amorphous HfO2 surface with OH groups at a density of 6.7 nm⁻², following the adsorption step Ru(PhEt)(Et-chd) + O-H* → O-Ru(PhEt)(Et-chd·H)*, reaction Ru(PhEt)(Et-chd·H)* + H2 → RuH(PhEt)(Et-chd·H)* + H* (with that H on an atom that held the fragment), A = 1.19 nm² per cell; rev-vdW-DF2//r²SCAN+rVV10 (remark: not checked against measurements; one patch of a glass that a learned potential made; the precursor's own reaction is doubtful); reaction energy from the separated reactants to the adsorbed products: 1.12 eV